Simulation summary

Within HSE06+SOC, the In<sub>0.9375</sub>Ga<sub>0.0625</sub>As/Al<sub>0.875</sub>Ga<sub>0.125</sub>As<sub>0.375</sub>Sb<sub>0.625</sub> heterojunction, strained to In<sub>0.875</sub>Al<sub>0.125</sub>As (001) is found to have a conduction band offset (Al<sub>0.875</sub>Ga<sub>0.125</sub>As<sub>0.375</sub>Sb<sub>0.625</sub> relative to In<sub>0.9375</sub>Ga<sub>0.0625</sub>As) of 1.16 eV, a valence band offset (In<sub>0.9375</sub>Ga<sub>0.0625</sub>As relative to Al<sub>0.875</sub>Ga<sub>0.125</sub>As<sub>0.375</sub>Sb<sub>0.625</sub>) of -0.0769 eV, a computed E<sub>g</sub>(In<sub>0.9375</sub>Ga<sub>0.0625</sub>As) of 0.322 eV and a computed E<sub>g</sub>(Al<sub>0.875</sub>Ga<sub>0.125</sub>As<sub>0.375</sub>Sb<sub>0.625</sub>) of 1.40 eV.

Within r²SCAN+rVV10, ruthenium(0001) on top of praseodymium hexaboride (111) is found to have a W<sub>sep</sub> of 3.30 J/m2, a shortest interfacial contact distance of 2.05 angstrom and a Φ(Ru) − Φ(PrB<sub>6</sub>) of 0.904 eV.

tetragonal IrRuEr<sub>2</sub> (P4/mmm) was studied in r2SCAN (remark: 4f moments left out), where its net magnetic moment μ equals 0.0 Bohr magnetons per atom.

Ir(001) on In2O3(01−12) (corundum structure) was studied in r²SCAN+rVV10, where its interface distance d<sub>int</sub> equals 1.58 angstrom.

Within r²SCAN+rVV10, indium(110) on top of YbIn(100) is found to have a W<sub>sep</sub> of 1.81 J/m2, a shortest interfacial contact distance of 3.13 angstrom and a Φ(In) − Φ(YbIn) of 1.11 eV.

tetragonal AlScYLaO<sub>6</sub> (P4<sub>2</sub>) was studied in r2SCAN, where its K<sub>0</sub> equals 186 GPa.

Within r²SCAN+rVV10 with HSE06 band edges, P31c Si3N4(10-10) on I-42d CuGaS2(101) is found to have a valence band offset (Si<sub>3</sub>N<sub>4</sub> relative to CuGaS<sub>2</sub>) of -1.03 eV and a conduction band offset (Si<sub>3</sub>N<sub>4</sub> relative to CuGaS<sub>2</sub>) of 2.93 eV.

trigonal Ti<sub>2</sub>NiTe<sub>6</sub> (P-3m1) was studied in r2SCAN, where its K<sub>0</sub> equals 30 GPa.

Im-3m W(110) on R-3c LaAlO3(10-14) was studied in r²SCAN+rVV10 (remark: this method failed a lab check: work of separation), where its W<sub>sep</sub> equals 1.85 J/m2.

Within r²SCAN+rVV10 with HSE06 band edges, a ruthenium aluminide (110) coating on yttrium orthoaluminate (100) is found to have a Schottky barrier to the conduction band of 3.05 eV.

magnesium iodide (0001) on top of GST(0001) was studied in r²SCAN+rVV10, where its W<sub>sep</sub> equals 0.229 J/m2, its shortest interfacial contact distance equals 4.18 angstrom and its dipole potential step across the interface equals -0.170 eV.

the In<sub>0.4375</sub>Ga<sub>0.5625</sub>As<sub>0.6875</sub>P<sub>0.3125</sub>/Al<sub>0.375</sub>Ga<sub>0.625</sub>As heterojunction, strained to GaAs (001) was studied in HSE06+SOC, where its conduction band offset (Al<sub>0.375</sub>Ga<sub>0.625</sub>As relative to In<sub>0.4375</sub>Ga<sub>0.5625</sub>As<sub>0.6875</sub>P<sub>0.3125</sub>) equals 0.460 eV, its valence band offset (In<sub>0.4375</sub>Ga<sub>0.5625</sub>As<sub>0.6875</sub>P<sub>0.3125</sub> relative to Al<sub>0.375</sub>Ga<sub>0.625</sub>As) equals 0.216 eV, its computed E<sub>g</sub>(In<sub>0.4375</sub>Ga<sub>0.5625</sub>As<sub>0.6875</sub>P<sub>0.3125</sub>) equals 1.14 eV and its computed E<sub>g</sub>(Al<sub>0.375</sub>Ga<sub>0.625</sub>As) equals 1.81 eV.